{"compound": "Ta4Pd3Te16", "space_group": "C2/m", "method": "r²SCAN+rVV10", "shear modulus [GPa]": 19, "tensile modulus [GPa]": 49}
{"compound": "Pb5Zr3Ti2O15", "space_group": "Cm", "system": "Mn on Ti's site", "method": "the study of a defect (r²SCAN, along one configuration coordinate)", "full width at half maximum of the defect emission at 300 K [eV]": 0.68, "total Huang-Rhys (HR) factor of the defect centre": 20.2}
{"compound": "ordered Hg0.75Cd0.25S", "space_group": "I-42m", "method": "HSE06+D3", "mean atomic volume [Å³ per atom]": 24.8}
{"compound": "ZrGeSb", "space_group": "P4/nmm", "system": "neutral Zr vacancy", "method": "r²SCAN", "M_tot(with vacancy) − M_tot(pristine) [μ_B]": 0.00}